Within HSE06@PBE, pyrite-type ruthenium disulfide ((001) plane strained biaxially by +1.5%) is found to have a calculated band gap of 1.70 eV. Measurements on unstrained RuS2 (Pa-3) find a band gap of 1.3 eV.

Within PW91, wurtzite gallium arsenide (P63mc, #186) (remark: doubtful: the gap is so narrow that the bands may be crossed or inverted) is found to have a calculated band gap of 0.12 eV. When GaAs (zincblende, F-43m) is measured, the band gap is 1.4 eV.

RuNiGe4 (R-3m) (on the lattice of RuNiSi4) was studied in r2SCAN, where its calculated band gap equals 0.00 eV.

tantalum pentoxide (Ta2O5) (Pmmn, #59) was studied in vdW-DF2, where its calculated band gap equals 2.23 eV. Experimentally, Ta2O5 (phase not stated) has a band gap of 4.0 eV (n-type).

Within PBEsol, cubic Laves phase LaIr2 (+1.2% [110] uniaxial strain) is found to have a calculated band gap of 0.00 eV. Experimentally, unstrained LaIr2 (Fd-3m) has a band gap of 0 eV (a metal, no gap).

HfTi3O8 (C2/m, #12) (-0.8% [001] uniaxial strain) was studied in PBE, where its calculated band gap equals 1.94 eV.

BaMgTe2O7 (Ama2) was studied in HSE06@PBE, where its calculated band gap equals 3.81 eV.

Within PBE0@PBE, delta-cesium lead iodide (Pnma, #62) is found to have a calculated band gap of 3.84 eV.